Simulation summary

hexagonal AlN (P63mc), cleavage fracture on a (10-10) plane decorated with Sb_N substitutional defects, wurtzite phase, Sb areal density 1.62 nm⁻² (1 per 4 in-plane primitive cells), neutral supercell, cleavage plane between atomic layers separated by 1.79 Å, mixed Al/N termination on each side, Sb on the relaxed cleavage surface | r2SCAN (remark: may depend on the slab's thickness; may be a surface state) | ionization energy from the highest occupied level of the Sb-containing surface: 4.83 eV